Calculations on the (112) surface of Ni5Pt7 in P4/mmm with r2SCAN meta-GGA yield an E_surf of 1.90 J m-2. With isotropic Eliashberg theory in PBEsol, we obtain for tetragonal CdFe3Ba2As4 in P4/nmm an isotropic Eliashberg T_c of 0.0 K. With r2SCAN+rVV10, we obtain for monoclinic Sn5MgN4 in P2/m a theoretical density of 6.98 g/cm^3, an E_hull (compound itself excluded from the hull) of 291 meV atom⁻¹, a cohesion energy of 3.78 eV per atom and a density of states at the Fermi level of 0.19 per eV per atom. With r2SCAN meta-GGA, we obtain for tetragonal Ca2SiO4 (101) in I-42d an E_surf of 1.01 J m-2.